DFT results

Crystal & Symmetry & System & Method & Remark & Result \\
\hline
a-SiO$_2$ (4.1 OH/nm²) & - & band of the Hf-N stretch of N bonded to two C and Hf (mixed with the skeletal bend at N bonded to two C and Hf; N-C stretch of CH2 bonded to C and N; the lower in wavenumber of 2 such; 2 modes per cell) at the reacting site before the step O-H* + O-Hf(NEtMe)3* → (O)2Hf(NEtMe)2* + HNEtMe (earlier: Hf(NEtMe)4 binds at O-H and loses NEtMe as HNEtMe), 1.5 nm² cell & DFT (PBEsol) & such values missed their lab check in r2SCAN+rVV10; one small patch, and a learned potential made the glass & intensity-weighted ⟨ν̃_harm⟩ 500 1/cm \\
(22$\bar{4}$5) twinning boundary in the WC-type phase of TaN & - & - & r²SCAN + Landauer transport & this method missed its lab check on pure metals' clean boundaries; a lower structure may exist; sensitive to the cell, as the crystal has few channels & RA of the spin-up channel alone 155 fΩ m²; AR_↓ 135 fΩ m² \\
a Si vacancy with added 2 H near the interface of pseudomorphic Si0.75Ge0.25 on Si(001) & - & 3.4 Å into the Si from interface 1 & HSE06 hybrid DFT & one site in one model & total spin magnetisation in charge state 0 0.00 μ_B \\
Zr(CH$_3$CH(CH$_2$)CH$_3$)Br$_3$_ads → ZrBr$_3$_ads + CH$_3$CH(CH$_2$)CH$_3$_ads on Al-terminated D023-ZrAl$_3$(110) & - & - & optB88-vdW//rev-vdW-DF2 & the same calculation in rev-vdW-DF2 missed its lab check & activation energy from the adsorbed reactant 0.50 eV \\
non-crystalline Ga$_2$O$_3$ & - & reaction Ga-O + HBr → Ga-Br + H-O of one molecule with one Ga-O bond, at one 1.96 Å bond picked for a low transition state, with the attacked Ga bonded to 5 O, and the leaving O to 3 Ga at angles of 95° and 106° to the bond & PBE0-D3(BJ) on r²SCAN+rVV10 geometries & a learned potential made the glass; the molecule falls apart with no barrier & calculated product-state energy gap of the cell at the Gamma point 4.01 eV \\
Ga-doped polar orthorhombic Hf$_{0.75}$Zr$_{0.25}$O$_2$ (Pca2₁) with Ga on 12.5% of cation sites and charge-compensating vacancies on 3.12% of O sites & - & stress-free, one quasi-random Hf21Zr7Ga4O62 cell, uniform polarization reversal with oxygen crossing the cation planes, through Pbcm & HSE06 on r²SCAN+rVV10 geometries & not checked against measurements; includes an atom's hop to another site & polarization switching barrier 177.8 meV per formula unit \\
one sulfur atom introduced into the amorphous TiSi structure & - & mean over cells, without zero-point energy & RPBE on rescaled r²SCAN geometries & not checked against measurements; a site's energy may be too low, if the glass itself settled; a most stable site has a host atom moved to another place, and a lower one may have been missed; a learned potential made the glass & absorption energy per atom at the most stable site relative to triplet-state S$_2$ gas -1.77 eV \\
hydroxylated m-HfO$_2$($\bar{1}$11) with 2.3 terminal OH, 2.3 bridging OH and 2.3 H$_2$O per nm² & - & surface O atom (bonded to Hf, and to Si of the adsorbate; accepting 2 H bonds from O; 0.4 Å below the adsorbate-free surface's top heavy atom) beside reacted SiCl4 (split into Cl3Si (on Hf and O) and Cl (with no bond to the surface)), coverage 0.76 per nm² & r²SCAN ΔSCF on r²SCAN+rVV10 geometries & its lab check passed, but had no case like this; other products may be lower & O 1s binding energy (referenced to the vacuum level of the adsorbate-free surface, calibrated to one measured line) 535.09 eV; ΔBE(O 1s) vs. the substrate peak 0.35 eV; O 1s CLS in the initial-state approximation, relative to the substrate peak -0.15 eV; final-state relaxation term in BE(O 1s) − BE(substrate O 1s) 0.50 eV \\
α-Al2O3 & R-3c & Cl on O's site next to Cl on O's site, in its lowest form at each charge & HSE06 hybrid DFT & not checked against measurements & lowest principal elastic dipole moment at charge +2 and E$_F$ = E$_v$ (positive sign: defect expands the lattice) 28.0 eV; intermediate principal value of the force dipole tensor (elastic dipole, positive for dilation of the crystal) in the +2 charge state, E$_F$ at the valence band top 33.8 eV; largest principal elastic dipole component, q = +2, Fermi level referenced to and set at the VBM (positive sign for lattice dilation) 57.4 eV \\
gas-phase abstraction Co(EtCp)2 + CH3 → Co(cyclo[C(CH2CH2)CHCHCHCH])(EtCp) + CH4 & - & - & transition-state theory with Eckart tunneling on PW6B95-D3(BJ)//ωB97X-D3(BJ) & not checked against measurements & log10 of the high-pressure-limit rate constant (cm³ molecule⁻¹ s⁻¹) at 100 °C -18.5; log10 of the high-pressure-limit rate constant (cm³ molecule⁻¹ s⁻¹) at 200 °C -17.6; log10 of the high-pressure-limit rate constant (cm³ molecule⁻¹ s⁻¹) at 300 °C -16.9; log10 of the high-pressure-limit rate constant (cm³ molecule⁻¹ s⁻¹) at 400 °C -16.4 \\
a-InGaZnO$_4$ (6.9 OH/nm²) & - & band of the Ga-O stretch of O bonded to Ga, In and Zn (mixed with the Zn-O stretch of O bonded to two Ga and two Zn; one mode per cell) at the reacting site after the step O-H* + ZnEt2 → O-ZnEt* + C2H6, 1.2 nm² cell & DFT (PBEsol) & not checked against measurements; one small patch, and a learned potential made the glass; the product may have lower forms; less sure, as it couples to atoms that were held; rough, from few k-points & I$_{IR}$ per cell (in-plane, x + y) 490 km/mol \\
migration of the O atom deeper into ZrSi$_2$ at its Si-terminated (021) surface & - & axes c < a < b, the most weakly bound atom of an adsorbed layer of 9.8 O atoms/nm² (6 per cell), with the others left on the surface, from its most stable site up to 2.58 Å deep to that 2.58 to 5.16 Å deep & r²SCAN+rVV10 + harmonic transition-state theory on rescaled rev-vdW-DF2 geometries and vibrations & not checked against measurements; metastable, as a structure with a displaced host atom lies lower & log10 of the rate coefficient in 1/s at 200 °C -15.3; log10 of the rate coefficient in 1/s at 300 °C -10.4; log10 of the rate coefficient in 1/s at 400 °C -7.0 \\
wurtzite GaN co-doped with Ca (12.5% of cation sites) and Ge (12.5% of cation sites) & - & stress-free, one quasi-random Ga36Ca6Ge6N48 cell & r²SCAN+rVV10 & - & mean Z*$_⊥$(N), perpendicular to c -2.67 e; mean c-axis Born effective charge of N -2.76 e \\
amorphous gallium-zinc oxide (1:5 Ga:Zn) & - & Zn atom (neighbours O at 1.80, 1.84 and 2.06 Å; nearest metal Ga at 2.75 Å; 2.06 Å from the defect) at an O vacancy (charge +2; the missing O was bonded to 1 Ga and 3 Zn; nearest metals Ga at 2.0 Å, Zn at 2.1 Å, Zn at 2.6 Å, Zn at 2.7 Å and Ga at 3.2 Å) & HSE06 ΔSCF on r²SCAN geometries & not checked against measurements; a learned potential made the glass; without the cell's charged background, about 0.2 eV higher per unit of positive charge & core-electron binding energy shift ΔCEBE of Zn 2p from the Zn mean in the defect-free film 1.61 eV \\
cyclo[C(CH)CHCHCHCH]* → cyclo[C(C)CHCHCHCH]* + H* on the Si-terminated HfSi(210) surface (b < c < a setting) & - & - & r²SCAN+rVV10//rev-vdW-DF2 & the same calculation in rev-vdW-DF2 missed its lab check & activation energy from the adsorbed reactant 0.87 eV \\
wurtzite aluminum nitride & - & Al vacancy defect neighboring a Zr-on-Al substitution, charge +1, spin 3/2, about Cs symmetry, nucleus: Al with 4 N at 1.87 to 1.88 Å, 1.87 Å from the atom with the most spin, mean of 2 alike & r²SCAN on HSE06 geometries & the ground state is unsure & spin-up minus spin-down electron count in the atom's Voronoi cell -0.002 electrons \\
amorphous gallium-zinc oxide (5:1 Ga:Zn) & - & O atom (bonded to 3 Ga; 3.98 Å from the defect) at an O vacancy (charge 0; the missing O was bonded to 3 Ga; nearest metals Ga at 1.6 Å, Ga at 1.7 Å, Ga at 2.3 Å, Ga at 3.2 Å and Ga at 3.3 Å) & HSE06 on r²SCAN geometries & such values missed their lab check; a learned potential made the glass; includes a lasting rearrangement of the glass & ¹⁷O quadrupole coupling C_Q (eQV_zz/h) 3.94 MHz \\
amorphous Ta$_2$O$_5$ with OH (rearranged, 1.6 HCl adsorbed per nm²) & - & 1.27 nm² cell & r²SCAN+rVV10 & one patch of a glass that a learned potential made; the starting surface has a lower form & q_H from Bader charge analysis, averaged over added H with 1 O in the first coordination shell 0.63 e; mean H-O bond length for added H bonded to 1 O 0.971 angstrom \\
an α-In2Se3-type monolayer of In2Se2Te (Se-In-Se-In-Te from the bottom) & - & the polar form is the one with its fourfold metal below, in a form with sixfold metals and the middle anion centred (AbCaB), on its own relaxed lattice & DFT (PBEsol) & not checked against measurements; rough, as the gap is nearly or fully closed; the gap closes away from the polar form, so it's sensitive to the k-mesh & ΔE relative to the polar phase 63.71 meV per 5-atom cell \\
tetragonal niobium nitride (Nb$_4$N$_3$) & I4/mmm & K diffusion via vacancies, on Nb's site, paired with a vacancy of Nb & r2SCAN meta-GGA & - & QTAIM (Bader) net atomic charge of K at the saddle point 0.60 e; transition-state potassium magnetic moment 0 μ_B; transition-state relaxation volume 5.4 Å^3; closest K-N contact in the saddle-point configuration 2.36 angstrom; closest K-Nb contact in the saddle-point configuration 2.95 angstrom \\
Si(100)-(2×1):Cl with Cl–Si–Si–Cl dimers & - & C atom (in C2H2; bonded to H and C, and to Cl of the surface) of reacted C2H2 (turned into C2H2Cl (with Cl from the slab, on Si)), coverage 0.85 per nm² & PBEsol ΔSCF on r²SCAN+rVV10 geometries & other products may be lower; less sure, as electrons probably drifted into a level that the hole pulls down & C 1s binding energy (referenced to the vacuum level of the adsorbate-free surface, calibrated to one measured line) 290.72 eV \\
interstitial H in non-crystalline In-Ti oxide of metal ratio In:Ti = 5:1 & - & mean over samples & HSE06 + transition-state theory with r²SCAN prefactors & a learned potential made the glass; the activation energy is too high, to judge by measurements on In-Ga-Zn oxides & log10 of the defect diffusion coefficient in cm²/s for charge state +1 at 100 °C -18.4; log10 of the defect diffusion coefficient in cm²/s for charge state +1 at 200 °C -14.8; log10 of the defect diffusion coefficient in cm²/s for charge state +1 at 300 °C -12.4; log10 of the defect diffusion coefficient in cm²/s for charge state +1 at 400 °C -10.7 \\
CH$_3$OH(ads) → CH$_3$O(ads) + H(ads) on Mo(110) at a PF$_3$ precoverage of 3.6 nm⁻² & - & 1.12 nm² cell & rev-vdW-DF2 & this method missed its lab check on clean surfaces' barriers & activation energy from the adsorbed reactant 0.44 eV; E$_{TS}$ − E(separately adsorbed products) 1.84 eV; coverage-induced shift of the transition-state energy from its clean-surface value, both relative to the gas phase -0.16 eV \\
V_GaH_2 complex near the Al$_2$O$_3$/GaN(0001) interface & - & 0.8 Å into the GaN from interface 1, the Ga face, (0001), of GaN against Al2O3 & HISS & one site in one model; not checked against measurements & passivation energy gain relative to 2 free H atoms (positive = bound), for charge -1 both with and without the added atoms 9.82 eV; E$_b$(2 H), free-atom reference, positive if bound, E$_F$ = E$_{VBM}$ + E$_g$/2 of GaN 9.82 eV \\
the reaction Ni(CH2CHCH2)2* → Ni(CH2CHCH2)(CH2CHCH)* + H* on Si-terminated NiSi2(111) precovered with 2.6 N(CH3)2 per nm² & - & 1.15 nm² cell & optB88-vdW//rev-vdW-DF2 & the same calculation in rev-vdW-DF2 missed its lab check on clean surfaces' barriers & activation energy from the adsorbed reactant 1.44 eV; E$_{TS}$ relative to the gas-phase reactant -0.84 eV; coverage-induced shift of the transition-state energy from its clean-surface value, both relative to the gas phase 0.77 eV \\
amorphous indium-zinc oxide (1:2 In:Zn) & - & O atom (neighbours Zn at 2.00 Å (which has 4 O), In at 2.13 Å (5 O), In at 2.19 Å (6 O), In at 2.20 Å (5 O)), defect-free, quenched sample 4 & LAK ΔSCF on r²SCAN geometries & not checked against measurements; a learned potential made the glass & core-electron binding energy shift ΔCEBE of O 1s from the O mean in the defect-free film 0.21 eV \\
wurtzite GaN co-doped with Mg (6.25% of cation sites) and Mo (2.08% of cation sites) & - & stress-free, one quasi-random Ga44Mg3MoN48 cell, uniform polarization reversal through the layered hexagonal structure & HSE06 on r²SCAN+rVV10 geometries & not checked against measurements & polarization switching barrier 414.9 meV per formula unit \\
amorphous indium-gallium oxide (2:1 In:Ga) & - & O atom (neighbours Ga at 1.95 Å (which has 5 O), In at 2.11 Å (5 O), Ga at 2.17 Å (4 O), In at 2.26 Å (6 O); 2.43 Å from the defect) at an O vacancy with one H 2.8 Å away (charge -1; as H on metal; the missing O was bonded to 2 In and 2 Ga; the metals nearest to the vacant site are In at 1.8 Å, Ga at 1.9 Å, In at 2.2 Å, Ga at 2.5 Å and Ga at 3.6 Å) & r2SCAN meta-GGA & such values missed their lab check; a learned potential made the glass; metals trap two of the electrons, and in HSE06 such forms are almost never as stable as charge +1; includes a lasting rearrangement of the glass & ¹⁷O quadrupole coupling C_Q (eQV_zz/h) 2.49 MHz; EFG asymmetry parameter η 0.77 \\
baddeleyite (zirconia) & - & N-on-O substitution neighboring a Ca-on-Zr substitution, charge +1, at a 3-fold site of O, C1 symmetry, local vibrational mode: the only one, mainly a stretch of O-N & r2SCAN meta-GGA & - & fraction of the mode's kinetic energy localized on the defect's N atom 0.55; squared amplitude of the normalised mass-weighted eigenvector on one O atom at a distance of 1.25 Å from the defect N 0.45 \\
antiferrodistortive strontium titanate & - & Sc-on-Ti substitution neighboring a Na-on-Sr substitution, charge -1, spin 1/2, about C1 symmetry, nucleus: O with 2 Ti at 2.05 to 2.07 Å, 1 Na at 2.74 Å and 2 Sr at 2.74 to 2.81 Å, with the most spin & HSE06 hybrid DFT & this charge is never the stable one; some of the distortion may be the host's own & PAW-sphere p spin population of the atom 0.595 electrons \\
trigonal intermetallic Ni$_2$Al$_3$ & P$\bar{3}$m1 & La diffusion via vacancies, on Ni's site, paired with a vacancy of Ni & PBEsol on r²SCAN geometries & not checked against measurements; the host rearranges differently round the pair and the lone vacancy; in the lowest pair an atom of Al has filled the Ni vacancy and left its own site empty & E$_b$(solute–vacancy), with E$_b$ > 0 for attraction 1.06 eV \\
outward diffusion of S at the Al/Rh-terminated RhAl(110) surface & - & 1.3 S atoms/nm², from its most stable site 2.15 to 4.3 Å deep to that on the surface & r²SCAN+rVV10 on rescaled rev-vdW-DF2 geometries & not checked against measurements; metastable, as a structure with a displaced host atom lies lower; the saddle leads to a state with a displaced host atom & overall ΔE‡ (no ZPE correction) 0.12 eV \\